Simulation summary

| Compound | Symmetry | System | Theory | Remark | Result |
|---|---|---|---|---|---|
| amorphous InGaZnO4 | - | Zn atom (bonded to 5 O; to 4 O without the defect; 3.47 Å from the defect) at interstitial H (charge -1; as H on metal; nearest metals Ga at 1.7 Å, Zn at 1.8 Å, Ga at 2.9 Å, Zn at 2.9 Å and Ga at 3.2 Å) | LAK on r2SCAN geometries | such values missed their lab check; a learned potential made the glass; usually not the lowest form at this charge | quadrupole coupling C_Q of ⁶⁷Zn 26.9 MHz |
| H2O on the bare p(2×2)-reconstructed Si(100) surface with buckled dimers | - | molecular adsorption, coverage 0.85 nm⁻² | ωB97M-V//r2SCAN+rVV10 | the same calculation in r2SCAN+rVV10 missed its lab check | adsorption energy (negative if bound) -1.00 eV |
| RuAl(110) (clean surface) | - | C atom (bonded to 2 H and O, and to 2 Ru of the surface) of intact adsorbed HCHO, adsorbed at a surface density of 1.00 × 10¹⁴ per cm² | PBEsol ΔSCF on r2SCAN+rVV10 geometries | its lab check passed, but had no case like this | core-level C 1s binding energy (from the Fermi level, calibrated to one measured line) 285.68 eV |
| gaseous InMeI2 | - | name: diiodo(methyl)indium | binary-encounter-Bethe (BEB) theory on Hartree-Fock orbitals with an ωB97M-V threshold | not checked against measurements | total electron-impact ionization cross section at 70 eV 16.9 Å²; total electron-impact ionization cross section at 100 eV 15.8 Å²; total electron-impact ionization cross section at 200 eV 11.9 Å²; total electron-impact ionization cross section at 500 eV 6.83 Å²; total electron-impact ionization cross section at 1000 eV 4.12 Å² |
| antimony-doped wurtzite AlN (4.17% of cation sites) | - | stress-free, Al46Sb2N48 SQS supercell, one configuration | r2SCAN+rVV10 | this method missed its lab check | electromechanical coupling kt² 3.2 % |
| a-Ta2O5 slab with 4.7 surface OH per nm² | - | full inhibitor layer of aniline (bound by aniline + OH* → C6H6N* + H2O), grafting density 3.9 molecules/nm², 1.27 nm² simulation cell | ωB97M-V//r2SCAN+rVV10 | r2SCAN+rVV10 missed its lab check on layers' densities and losses; one patch of a glass that a learned potential made; the full layer is unfavourable at 200 °C and 100 Pa; the slab has a lower form | mean reaction energy per molecule 0.06 eV; reaction energy of putting back the most weakly held molecule 0.26 eV |
| Ru2Si | Pnma | Cl incorporated on the Ru sublattice, Ru 4c site with nearest-neighbor Si at 2.45 Å | PBEsol | not checked against measurements | formation energy relative to that of Cl's most stable site (extreme Ru-rich limit, where a native defect costs no energy) 0.87 eV; formation energy relative to that of Cl's most stable site (extreme Si-rich limit, where a native defect costs no energy) 0.00 eV; formation energy relative to that of Cl's most stable site (chemical potentials midway between their two extremes) 0.00 eV |
| the reaction CH3CH2C(O)CHCHCCH* + O* → CH3CHC(O)CHCHCCH* + OH* on Mo(110) | - | - | rev-vdW-DF2 | the barrier may be too low, as DFT didn't follow the whole path | C-H distance in the transition state (breaking bond) 1.52 Å; H-O distance in the transition state (forming bond) 1.13 Å; magnitude of the transition state's imaginary frequency (rigid slab) 793 cm-1; net Bader charge on the adsorbate in the transition state -2.97 e; zero-point correction to the forward barrier -0.14 eV |
| the aqueous cleavage of the Zr-O bond of ZrF3-OZr(OH)3 (a cluster model of ZrO2) by F⁻ | - | 3 further explicit waters, etchant at 1 mol/L, a path on which the metal first binds the new group | B3LYP-D4/C-PCM | this method missed its lab check; the metal has fewer neighbors than in many solids, so may react far more easily than its film; the metal may hold too few waters; ωB97M-V's barriers on metals are below measured ones; forms with a further bridge, which can be much lower, were left out | Gibbs energy rise at 25 °C (between the two points that set ωB97M-V's barrier) 70.8 kJ/mol |
| Ti(NEt2)4 adsorbed on hydroxylated α-Al2O3(0001), with 15.3 bridging OH per nm² | - | molecular adsorption, coverage 0.73 nm⁻² | HSE06-D3//r2SCAN+rVV10 | not checked against measurements | adsorption energy (negative if bound) -1.32 eV |
| beta-Si3N4 | P63/m, #176 | C_N-O_i, charge 0, spin 1/2, on the N site with 3 Si at a mean 1.74 Å, about Cs symmetry, nucleus: N with 3 Si at 1.72 to 1.74 Å, 4.01 Å from the atom with the most spin, mean of 2 alike | HSE06 | - | principal ¹⁴N hyperfine value (smallest in size) 0.24 MHz; principal ¹⁴N hyperfine value (middle in size) 0.31 MHz; principal ¹⁴N hyperfine value (largest in size) 2.78 MHz; core-polarization part of the isotropic ¹⁴N hyperfine coupling -0.73 MHz |
| the first transition state in the aqueous cleavage of the Si-O bond of Si(OH)3-OSi(OH)3 (a cluster model of SiO2) by OH⁻ | - | 3 further explicit waters, etchant at 1 mol/L, associative path; at this point: Si-O forms and H transfer | ωB97M-V/SMD//B3LYP-D4 | - | Si-O Wiberg bond order (bond to the leaving group) 0.66; intrinsic atomic orbital charge on the central Si 1.87 e; intrinsic atomic orbital charge on the leaving O -1.04 e; Si-O Wiberg bond order (forming bond) 0.43 |
| a-SiO2 slab with 4.1 surface OH per nm² | - | reaction O-H* + Mo(NtBu)2(NMe2)2 → O-Mo(NtBu)2(NMe2)* + HNMe2 (Mo(NtBu)2(NMe2)2 = bis(tert-butylimido)bis(dimethylamido)molybdenum) at a full inhibitor layer of trimethoxy(propyl)silane (bound by Si(nPr)(OMe)3 + H* → SiC5H13O2* + CH4O; 2.8 per nm²), surface cell area 1.45 nm² | optB88-vdW//r2SCAN+rVV10 | not checked against measurements; from a constrained structure, not a true saddle; one patch of a glass that a learned potential made; the slab has a lower form | transition-state energy (relative to the separated reactants) 4.17 eV; activation barrier (from the adsorbed state) 5.28 eV |
| pair of neutral Cl and Zn atoms in vacuum | - | head-on impact, CM-frame energies, lowest electronic state obtained | scalar-relativistic PBE0 | not checked against measurements | distance of closest approach (at 1000 eV) 0.4981 Å; distance of closest approach (at 3000 eV) 0.3309 Å |
| amorphous indium gallium zinc oxide with an atomic ratio of In:Ga:Zn = 2:1:1 | - | O atom (bonded to 2 In and 2 Zn; 3.84 Å from the defect) at interstitial H (charge -1; as H on metal; nearest metals Zn at 1.7 Å, Zn at 1.8 Å, In at 2.1 Å, In at 3.1 Å and In at 3.3 Å) | r2SCAN | not checked against measurements; a learned potential made the glass; usually not the lowest form at this charge; without the cell's charged background, about 0.2 eV higher per unit of positive charge; with the core hole its sign may differ | initial-state O 1s binding-energy shift (relative to its element's mean in the defect-free film) 0.28 eV; initial-state O 1s binding-energy shift (relative to the same atom without the defect) -0.01 eV |
| isolated slab with 6 metal-atom layers built from bulk ferroelectric Pca21 HfO2 in the (001) orientation | - | polar c axis, 1×2 cell, 2 OH⁻ on the P+ face, 2 H⁺ on the P− face and 1 Si_Hf per 52 Å², Si in the P+ surface cation layer | r2SCAN on r2SCAN+rVV10 geometries | not checked against measurements; sensitive to the arrangement of H | change on doping in the vacuum-level step (polarization's positive face minus polarization's negative face) -0.24 eV |
| all-amorphous Al2O3-on-InGaZn4O7 stack | - | Zn atom (bonded to 3 O at 1.98 to 2.12 Å and 1 C at 2.00 Å; bonded to the added C; 3.6 Å into the amorphous InGaZn4O7 from the interface) at C on O's site with added H (charge -1; 1.6 Å into the amorphous InGaZn4O7 from the interface) in a stack | PBEsol ΔSCF on HSE06 geometries | atoms' shifts narrowly missed their lab check; one small model of the interface; a lower structure may be missing | core-level Zn 2p binding-energy shift (relative to the mean line inside the amorphous InGaZn4O7 without the defect) -0.58 eV; initial-state part of the Zn 2p shift (relative to the mean line inside the amorphous InGaZn4O7 without the defect) -0.18 eV; final-state (screening) part of the Zn 2p shift (relative to the mean line inside the amorphous InGaZn4O7 without the defect) -0.40 eV |
| enol of 2,4-pentanedione on the clean palladium (111) surface | - | molecular adsorption, coverage 0.95 nm⁻² | r2SCAN+rVV10 | - | deformation energy of the surface 0.10 eV; deformation energy of the adsorbate 0.93 eV; interaction energy of the deformed adsorbate and surface -2.65 eV; nonlocal dispersion term of the adsorption energy -0.72 eV |
| isolated Ru adatom on Ta(110) with 25% Au in the top layer | - | - | transition-state theory on r2SCAN+rVV10 | not checked against measurements; the added element's arrangement is assumed; the prefactor is assumed, and may be tenfold off | rate per path of exchange with a surface atom (25 °C) 0.018 s⁻¹; rate per path of exchange with a surface atom (100 °C) 12 s⁻¹; rate per path of exchange with a surface atom (250 °C) 21000 s⁻¹; rate per path of exchange with a surface atom (400 °C) 1.3e+06 s⁻¹ |
| gas-phase dissociative ionization e⁻ + SiBr(OMe) → SiBr + OCH3⁺ (rearranged) + 2 e⁻ | - | - | CCSD(T)//ωB97X-D3(BJ) | not checked against measurements | thermochemical threshold energy at 0 K 11.92 eV |
| Al(CH3)ClI_ads → Al(CH3)I_ads + Cl_ads on aluminum-terminated Al3Ta(110) | - | - | rev-vdW-DF2 | this method puts whole depositions too far uphill | reaction energy (each species adsorbed separately) 0.43 eV |
| SiO2 on Si(110) | - | O atom (bonded to 2 Si at 1.61 Å with an angle of 145°; 3.5 Å from the defect's centre; 5.0 Å into the amorphous SiO2 from the interface) at an O vacancy (charge 0; 3.4 Å into the amorphous SiO2 from the interface) in a stack | r2SCAN ΔSCF on HSE06 geometries | atoms' shifts narrowly missed their lab check; one small model of the interface | core-level O 1s binding-energy shift (relative to the mean line inside the amorphous SiO2 without the defect) -0.18 eV |
| gaseous MoMe(CO)⁺ | - | quintet, cation of: carbonyl(methyl)molybdenum | ωB97X-D3(BJ) | - | zero-point energy 1.142 eV; lowest harmonic wavenumber 78 cm-1; highest harmonic wavenumber 3146 cm-1 |
| Ir(111) with a quarter monolayer of O adsorbed at fcc hollows in a (2×2) pattern | - | surface Ir atom (bonded to 9 Ir, and to F of the adsorbate; 1.2 Å below the adsorbate-free surface's top heavy atom; one of 2 alike) beside intact adsorbed WF6, adsorbed at a surface density of 0.98 × 10¹⁴ per cm² | r2SCAN+rVV10 | partly dissociated, with a bond stretched by over 18%; a bond of the surface opens | shortest bond length Ir-Ir 2.66 Å; longest bond length Ir-Ir 2.75 Å; bond length Ir-F (to the adsorbate) 2.04 Å |